Calculated properties

| compound | case | theory | remark | result |
|---|---|---|---|---|
| borosilicate glass (BSG) with 4 B atoms per 15 Si atoms (Si30B8O72 cell) | one NH3 molecule, at one cell's bottleneck, in a ring of 7 Si, 1 B and 8 O atoms, centred 2.19 Å from the nearest atom of the undisturbed glass, closest contact H to O 2.04 Å | rev-vdW-DF2 on r2SCAN+rVV10 geometries | not checked against measurements; the glass is a bond-switching model; a lower path may be missing | E_a for permeation (highest transition state on the easiest route through the glass vs. the free gas) 0.85 eV; activation energy for diffusion, from the most stable site to the top of the easiest path through the glass 1.88 eV |
| Mg_i in amorphous Ir45Ta55 | relaxed from the largest voids, site-averaged | PBEsol on r2SCAN geometries | the same calculation in r2SCAN missed its lab check; a learned potential made the glass; single hops understate the barrier to diffusion | min E_m (single hop) 1.56 eV |